With r²SCAN+D3(BJ), we obtain for TaNbPt2Se6Te2 (space group P3m1, trigonal) (2 + 2 superlattice) a N(E) within ~0.4 eV of E_F of 0.338 states/eV per atom. With CAM-B3LYP, we obtain for CsRbZn2SbP (space group P-3m1, trigonal) (2 + 2 superlattice) (remark: doubtful: differences from other cells or methods may come from unequal k-meshes, smearings or other settings) a calculated E_gap of 2.80 eV.